Computed values

According to BEEF-vdW, ZrSn2S4Te2 (#164) (uniaxial strain ε = -2.25% along [11-20]) has a density of states within about 0.2 eV of the Fermi level of 0.314 states/eV per atom.